First-principles data

HSE06 hybrid DFT gives In on Sn's site next to In on Sn's site in rutile SnO2 (P42/mnm) (charge -1, spin 1/2, about Cs symmetry, nucleus: Sn with 6 O at 2.01 to 2.12 Å, 2.12 Å from the atom with the most spin) (remark: the isotropic part lacks core polarization) an isotropic ¹¹⁹Sn hyperfine coupling constant A_iso of 141 MHz and an anisotropic ¹¹⁹Sn hyperfine coupling constant b (A∥ = a + 2b) of 6.34 MHz.

DD-PBE0 on HSE06 geometries gives a complex of As on the Ga site and Sn at the Ga position in zinc-blende GaAs (charge 0, spin 1/2, about Cs symmetry, nucleus: Sn with 4 As at 2.57 to 2.61 Å, part of the defect, 4.87 Å from the atom with the most spin) (remark: rough, as it's sensitive to the k-mesh; the isotropic part lacks core polarization) an isotropic ¹¹⁹Sn hyperfine coupling constant A_iso of 2.69 MHz and an anisotropic ¹¹⁹Sn hyperfine coupling constant b (A∥ = a + 2b) of -2.89 MHz.

HSE06 hybrid DFT gives a complex of N at a substitutional site and Sn at a substitutional site in cubic diamond (C) (charge 0, spin 1/2, about Cs symmetry, nucleus: Sn with 1 N at 1.85 Å and 3 C at 1.88 to 1.92 Å, part of the defect, 2.61 Å from the atom with the most spin) (remark: the isotropic part lacks core polarization) an isotropic ¹¹⁹Sn hyperfine coupling constant A_iso of 79.5 MHz and an anisotropic ¹¹⁹Sn hyperfine coupling constant b (A∥ = a + 2b) of 7.82 MHz.

r2SCAN on HSE06 geometries gives a complex of Sn at the Ge position and a Si monovacancy in zinc-blende SiGe (F-43m, #216) (an ordered alloy, charge 0, spin 1, about C3v symmetry, nucleus: Sn with 3 Si at 2.69 to 2.70 Å, part of the defect, 3.12 Å from the atom with the most spin) (remark: the ground state is unsure; probably depends on the cell's size; the isotropic part lacks core polarization) an isotropic ¹¹⁹Sn hyperfine coupling constant A_iso of 179 MHz and an anisotropic ¹¹⁹Sn hyperfine coupling constant b (A∥ = a + 2b) of 5.70 MHz.